{"formula": "Mn grain-boundary diffusion in fcc Ir along the Σ5 (210)[001] symmetric tilt boundary", "xc": "r2SCAN", "remark": "this method missed its lab check", "segregation energy from its most stable site in bulk Ir (negative if bound) [eV]": -0.11}